| formula | system | functional | remark | result |
|---|---|---|---|---|
| N substituting for one Co atom at a depth of 0.1 Å in Co/Si-terminated CoSi(100) | optimized geometry has N off its nominal site | rev-vdW-DF2 | this method missed its lab check on pure metals; the clean slab may be magnetic | substitutional formation energy E<sub>f</sub> (μ_N from gaseous NH<sub>3</sub> minus 3/2 H<sub>2</sub>, μ_Co from ferromagnetic solid Co) 1.04 eV |
| substitutional W at a top-layer Al site of the Al-terminated RuAl(100) surface | - | rev-vdW-DF2 | this method missed its lab check on pure metals | substitutional formation energy E<sub>form</sub> (W supplied by solid tungsten, Al removed to solid aluminum) 2.40 eV; segregation energy ΔE<sub>seg</sub> referenced to a like site 5.8 Å beneath the surface (negative values favour this site) 2.08 eV |
| Hf substituting for one Al atom at a depth of 5.4 Å in Al-terminated Al<sub>3</sub>Ti(110) | - | rev-vdW-DF2 | this method missed its lab check on pure metals | substitutional formation energy E<sub>form</sub> (Hf supplied by solid hafnium, Al removed to solid aluminum) 1.15 eV |
| Si-terminated TaSi<sub>2</sub>(10-12) with one Ta atom 4.2 Å below the surface replaced by S | optimized geometry has S off its nominal site | r²SCAN+rVV10 on rescaled rev-vdW-DF2 geometries | the same calculation in rev-vdW-DF2 missed its lab check on pure metals | substitutional formation energy E<sub>f</sub> (μ_S from gaseous H<sub>2</sub>S minus H<sub>2</sub>, μ_Ta from bulk solid Ta) 4.43 eV |
| Ta substituting for one Si atom at a depth of 6.1 Å in Si-terminated CoSi<sub>2</sub>(111) | - | r²SCAN+rVV10 on rescaled rev-vdW-DF2 geometries | the same calculation in rev-vdW-DF2 missed its lab check on pure metals; the thin clean slab is slightly more stable with its upper planes slid | substitutional formation energy E<sub>form</sub> (Ta supplied by solid tantalum, Si removed to solid silicon) 0.66 eV |
| single arsenic solute atom on a substitutional site 1.5 Å below the (100) surface of tungsten | optimized geometry has As off its nominal site | BEEF-vdW on rescaled rev-vdW-DF2 geometries | the same calculation in rev-vdW-DF2 missed its lab check on pure metals; metastable, as the impurity lies over 1 eV lower away from the site | substitution energy of As for W (As referenced to gas-phase AsH<sub>3</sub> minus 3/2 H<sub>2</sub>, W to solid W) 0.61 eV; segregation energy ΔE<sub>seg</sub> referenced to a like site 4.6 Å beneath the surface (negative values favour this site) -0.89 eV |
| Al-terminated Al<sub>3</sub>Ta(110) with one Ta atom 1.3 Å below the surface replaced by Si | optimized geometry has Si off its nominal site | BEEF-vdW on rescaled rev-vdW-DF2 geometries | the same calculation in rev-vdW-DF2 missed its lab check on pure metals | substitutional formation energy E<sub>form</sub> (Si supplied by solid silicon, Ta removed to solid tantalum) 2.19 eV; segregation energy ΔE<sub>seg</sub> referenced to a like site 4.0 Å beneath the surface (negative values favour this site) -0.21 eV |
| Mg substituting for one Ni atom at a depth of 1.7 Å in Ni/Si-terminated NiSi(111) | magnesium atom shifts off its nominal site on relaxing, crystal axes b < a < c | r²SCAN+rVV10 on rescaled rev-vdW-DF2 geometries | the same calculation in rev-vdW-DF2 missed its lab check on pure metals; a host atom moved far off its site; metastable, as a structure with a displaced host atom lies lower | E<sub>sub</sub> (Mg from Mg(s), Ni to FM Ni(s)) 1.88 eV; segregation energy ΔE<sub>seg</sub> referenced to a like site 4.0 Å beneath the surface (negative values favour this site) -0.81 eV |
| substitutional Cl on the Rh site 3.3 Å below the Si-terminated (011) surface of MnP-type RhSi | chlorine atom shifts off its nominal site on relaxing, crystal axes b < a < c | r²SCAN+rVV10 on rescaled rev-vdW-DF2 geometries | the same calculation in rev-vdW-DF2 missed its lab check on pure metals; a whole plane shifted sideways, so it may depend on the slab's size | ΔE for host + HCl(g) → host with Cl replacing one Rh + ½ H<sub>2</sub>(g) + Rh(s) 4.83 eV |
| Si on Ta's site in amorphous Ta4N5 | mean over sites | r2SCAN | not checked against measurements; a learned potential made the glass | E<sub>sub</sub> with μ_Si and μ_Ta set to the bulk elements 1.14 eV |
| F_Si defect at a site 4.2 Å beneath the Ru/Si-terminated (110) surface of CsCl-structured RuSi | - | rev-vdW-DF2 | this method missed its lab check on pure metals | ΔE for host + HF(g) → host with F replacing one Si + ½ H<sub>2</sub>(g) + Si(s) 3.70 eV |
| substitutional Sb at the Al site 5.5 Å below the Al-terminated γ-TiAl(110) surface | indexing convention: 4 atoms per unit cell | rev-vdW-DF2 | this method missed its lab check on pure metals | substitution energy of Sb for Al (Sb referenced to gas-phase SbH<sub>3</sub> minus 3/2 H<sub>2</sub>, Al to solid Al) -1.20 eV |
| substitutional B atom in the top layer of Ru(10-10) | - | BEEF-vdW on rescaled rev-vdW-DF2 geometries | the same calculation in rev-vdW-DF2 missed its lab check on pure metals | substitution energy of B for Ru (B referenced to gas-phase BH<sub>3</sub> minus 3/2 H<sub>2</sub>, Ru to solid Ru) -1.04 eV; segregation energy ΔE<sub>seg</sub> referenced to a like site 4.6 Å beneath the surface (negative values favour this site) -2.13 eV |
| (112) slab of tetragonal WSi<sub>2</sub> with one B atom substituted at the W site 1.2 Å below its Si-terminated surface | optimized geometry has B off its nominal site | RPBE on rescaled rev-vdW-DF2 geometries | the same calculation in rev-vdW-DF2 missed its lab check on pure metals; metastable, as a structure with a displaced host atom lies lower | substitution energy of B for W (B referenced to gas-phase BH<sub>3</sub> minus 3/2 H<sub>2</sub>, W to solid W) 2.79 eV; segregation energy ΔE<sub>seg</sub> referenced to a like site 5.1 Å beneath the surface (negative values favour this site) -0.80 eV |
| Sc-terminated ScSi(010) with one Si atom 2.1 Å below the surface replaced by N | axes c < a < b | rev-vdW-DF2 | this method missed its lab check on pure metals; run without spin, though it may be magnetic | substitution energy of N for Si (N referenced to gas-phase NH<sub>3</sub> minus 3/2 H<sub>2</sub>, Si to solid Si) 1.18 eV; segregation energy ΔE<sub>seg</sub> referenced to a like site 5.4 Å beneath the surface (negative values favour this site) -0.38 eV |
| Sb in place of one Mo atom in the top plane of the stepped Mo(321) surface | - | BEEF-vdW on rescaled rev-vdW-DF2 geometries | the same calculation in rev-vdW-DF2 missed its lab check on pure metals | substitution energy of Sb for Mo (Sb referenced to gas-phase SbH<sub>3</sub> minus 3/2 H<sub>2</sub>, Mo to solid Mo) -3.74 eV; segregation energy ΔE<sub>seg</sub> referenced to a like site 4.0 Å beneath the surface (negative values favour this site) -3.23 eV |
| C substituting for one Si atom at a depth of 0.7 Å in Si/Ti-terminated TiSi(210) | axes b < c < a | BEEF-vdW on rescaled rev-vdW-DF2 geometries | the same calculation in rev-vdW-DF2 missed its lab check on pure metals | formation energy of substitutional C at the Si site with respect to CH<sub>4</sub>(g) − 2 H<sub>2</sub>(g) and Si(s) 3.20 eV; segregation energy ΔE<sub>seg</sub> referenced to a like site 5.0 Å beneath the surface (negative values favour this site) 0.16 eV |
| P in place of one Mo atom 0.1 Å below the Mo/Si-terminated tetragonal MoSi2(110) surface | P relaxes off the site | RPBE on rescaled rev-vdW-DF2 geometries | the same calculation in rev-vdW-DF2 missed its lab check on pure metals; metastable, as the impurity lies lower away from the site | substitution energy of P for Mo (P referenced to gas-phase PH<sub>3</sub> minus 3/2 H<sub>2</sub>, Mo to solid Mo) 1.27 eV; segregation energy ΔE<sub>seg</sub> referenced to a like site 4.6 Å beneath the surface (negative values favour this site) -3.45 eV |
| one Cl-for-Si substitution 3.1 Å deep in C54-type TiSi<sub>2</sub>(111) with Si termination | crystal axes a, b, c in order of increasing length | rev-vdW-DF2 | this method missed its lab check on pure metals; the clean surface is partly reconstructed | ΔE for host + HCl(g) → host with Cl replacing one Si + ½ H<sub>2</sub>(g) + Si(s) 1.85 eV; segregation energy ΔE<sub>seg</sub> referenced to a like site 4.4 Å beneath the surface (negative values favour this site) -0.07 eV |
| I in place of one Cu atom 2.1 Å below the Cu(111) surface | - | r²SCAN+rVV10 on rescaled rev-vdW-DF2 geometries | the same calculation in rev-vdW-DF2 missed its lab check on pure metals; metastable, as a structure with a displaced host atom lies over 1 eV lower | ΔE for host + HI(g) → host with I replacing one Cu + ½ H<sub>2</sub>(g) + Cu(s) 2.75 eV; segregation energy ΔE<sub>seg</sub> referenced to a like site 4.1 Å beneath the surface (negative values favour this site) -0.14 eV |
| RhAl(110) slab with one In atom substituted at the Rh site 2.3 Å below its Al/Rh-terminated surface | - | RPBE on rescaled rev-vdW-DF2 geometries | the same calculation in rev-vdW-DF2 missed its lab check on pure metals; metastable, as a structure with a displaced host atom lies over 1 eV lower | substitution energy of In for Rh (In referenced to gas-phase InH<sub>3</sub> minus 3/2 H<sub>2</sub>, Rh to solid Rh) 1.39 eV; segregation energy ΔE<sub>seg</sub> referenced to a like site 4.3 Å beneath the surface (negative values favour this site) -0.85 eV |
| C in place of one Rh atom in the top plane of the Rh(100) surface | C relaxes off the site | RPBE on rescaled rev-vdW-DF2 geometries | the same calculation in rev-vdW-DF2 missed its lab check on pure metals | formation energy of substitutional C at the Rh site with respect to CH<sub>4</sub>(g) − 2 H<sub>2</sub>(g) and Rh(s) 1.79 eV; segregation energy ΔE<sub>seg</sub> referenced to a like site 3.7 Å beneath the surface (negative values favour this site) -1.83 eV |
| Si-terminated PtSi(011) with one Pt atom 4.0 Å below the surface replaced by W | b < a < c setting | BEEF-vdW on rescaled rev-vdW-DF2 geometries | the same calculation in rev-vdW-DF2 missed its lab check on pure metals | substitutional formation energy E<sub>form</sub> (W supplied by solid tungsten, Pt removed to solid platinum) 1.42 eV |
| single oxygen solute atom on a substitutional site 4.7 Å below the (111) surface of aluminum | optimized geometry has O off its nominal site | RPBE on rescaled rev-vdW-DF2 geometries | the same calculation in rev-vdW-DF2 missed its lab check on pure metals | substitutional formation energy E<sub>f</sub> (μ_O from gaseous H<sub>2</sub>O minus H<sub>2</sub>, μ_Al from bulk solid Al) -0.14 eV |